Calculated properties

PBEsol on HSE06 bands + spin-orbit coupling gives B1 strontium selenide (uniaxially strained by +0.75% along [001]) a directionally averaged electron mobility at room temperature of 51.85 cm2/V·s, a longitudinal electron mobility (parallel to stress, 300 K) of 53.24 cm2/V·s and an average μe perpendicular to the stress direction at room temperature of 51.15 cm2/V·s.

PBEsol on HSE06 bands + spin-orbit coupling predicts that B3N2As [I-4m2] has a directionally averaged electron mobility at room temperature of 523.7 cm2/V·s, an electron mobility perpendicular to the c axis at room temperature of 700.7 cm2/V·s, a 300 K electron mobility along the crystallographic c-axis of 169.7 cm2/V·s, a μh (300 K, directional average) of 82.23 cm2/V·s, a μh (⊥ c, 300 K) of 121.2 cm2/V·s and a hole mobility along the c axis at room temperature of 4.363 cm2/V·s.

PBEsol on HSE06 bands + spin-orbit coupling predicts that ScAlN2 (scandium aluminum nitride) [R3m] (uniaxially strained by +1% along [1-100]) has a directionally averaged electron mobility at room temperature of 41.27 cm2/V·s, a longitudinal electron mobility (parallel to stress, 300 K) of 28.36 cm2/V·s and an average μe perpendicular to the stress direction at room temperature of 47.72 cm2/V·s.

PBEsol on HSE06 bands + spin-orbit coupling gives InAlPAs [P3m1] ((0001) biaxial strain, ε = +0.75%) a directionally averaged electron mobility at room temperature of 1388 cm2/V·s, a directionally averaged electron mobility in the plane of the applied strain at room temperature of 1636 cm2/V·s, an electron mobility μ⊥ (perpendicular to the strained plane, T = 300 K) of 893.7 cm2/V·s, a μh (300 K, directional average) of 160.2 cm2/V·s, a ⟨μh⟩ in the strained plane (300 K) of 189.7 cm2/V·s and a hole mobility perpendicular to the strained plane at room temperature of 101.1 cm2/V·s.

Experiment gives ZnO (adamantine, P63mc) an electron mobility of 200 cm²/(V s) (300 K, Hall mobility). PBEsol on HSE06 bands + spin-orbit coupling predicts that zinc oxide [F-43m] has a directionally averaged electron mobility at room temperature of 311.5 cm2/V·s, a directionally averaged electron mobility in the plane of the applied strain at room temperature of 311.5 cm2/V·s and an electron mobility μ⊥ (perpendicular to the strained plane, T = 300 K) of 311.5 cm2/V·s.

Measurements on unstrained AlN (P63mc) find an electron mobility of 426 cm²/(V s) and a hole mobility of 14 cm²/(V s) (298 K). PBEsol on HSE06 bands + spin-orbit coupling predicts that aluminum nitride ((0001) biaxial strain, ε = -1%) has a directionally averaged electron mobility at room temperature of 799.9 cm2/V·s, a directionally averaged electron mobility in the plane of the applied strain at room temperature of 899.0 cm2/V·s, an electron mobility μ⊥ (perpendicular to the strained plane, T = 300 K) of 601.6 cm2/V·s, a μh (300 K, directional average) of 49.88 cm2/V·s, a ⟨μh⟩ in the strained plane (300 K) of 19.77 cm2/V·s and a hole mobility perpendicular to the strained plane at room temperature of 110.1 cm2/V·s.

As measured, unstrained SiC (3C, F-43m) has an electron mobility of 1000 cm²/(V s) (low field). As measured, unstrained SiC (β (cubic), F-43m) has a hole mobility of 50 cm²/(V s). PBEsol on HSE06 bands + spin-orbit coupling gives zinc-blende silicon carbide ((110) biaxial strain, ε = +1%) a directionally averaged electron mobility at room temperature of 1966 cm2/V·s, a directionally averaged electron mobility in the plane of the applied strain at room temperature of 2092 cm2/V·s, an electron mobility μ⊥ (perpendicular to the strained plane, T = 300 K) of 1715 cm2/V·s, a μh (300 K, directional average) of 320.9 cm2/V·s, a ⟨μh⟩ in the strained plane (300 K) of 153.4 cm2/V·s and a hole mobility perpendicular to the strained plane at room temperature of 656.0 cm2/V·s.

As measured, CdS (F-43m) has an electron mobility of 20 cm²/(V s) (sphalerite). As measured, CdS (hexagonal, P63mc) has a hole mobility of 50 cm²/(V s) (300 K, highest reported). PBEsol on HSE06 bands + spin-orbit coupling predicts that zinc-blende CdS [F-43m] has a directionally averaged electron mobility at room temperature of 384.6 cm2/V·s, a directionally averaged electron mobility in the plane of the applied strain at room temperature of 384.6 cm2/V·s, an electron mobility μ⊥ (perpendicular to the strained plane, T = 300 K) of 384.6 cm2/V·s, a μh (300 K, directional average) of 30.24 cm2/V·s, a ⟨μh⟩ in the strained plane (300 K) of 30.24 cm2/V·s and a hole mobility perpendicular to the strained plane at room temperature of 30.24 cm2/V·s.

PBEsol on HSE06 bands + spin-orbit coupling gives ZrPtGe (zirconium platinum germanide) [F-43m] (uniaxially strained by -2% along [110]) a directionally averaged electron mobility at room temperature of 63.97 cm2/V·s, a longitudinal electron mobility (parallel to stress, 300 K) of 56.55 cm2/V·s, an average μe perpendicular to the stress direction at room temperature of 67.68 cm2/V·s, a μh (300 K, directional average) of 319.4 cm2/V·s, a μh along the stress axis at room temperature of 522.2 cm2/V·s and a μp (⊥ stress, avg., 300 K) of 218.0 cm2/V·s.

PBEsol on HSE06 bands + spin-orbit coupling predicts that rutile germanium dioxide [P42/mnm] ((001) biaxial strain, ε = -1.5%) has a directionally averaged electron mobility at room temperature of 417.2 cm2/V·s, a directionally averaged electron mobility in the plane of the applied strain at room temperature of 365.3 cm2/V·s and an electron mobility μ⊥ (perpendicular to the strained plane, T = 300 K) of 521.1 cm2/V·s.

PBEsol on HSE06 bands + spin-orbit coupling gives AlBN2 [Pm] (+5.4% [010]/[100] shear strain) a directionally averaged electron mobility at room temperature of 139.8 cm2/V·s.

In the lab, ZnS (cubic, F-43m) at ambient pressure shows a hole mobility of 0.001 m²/(V s) (298 K). In the lab, ZnS (sphalerite, F-43m) at ambient pressure shows an electron mobility of 180 cm²/(V s) (298 K). PBEsol on HSE06 bands + spin-orbit coupling gives cubic zinc sulfide (at 10 gigapascals) a directionally averaged electron mobility at room temperature of 420.2 cm2/V·s and a μh (300 K, directional average) of 67.07 cm2/V·s.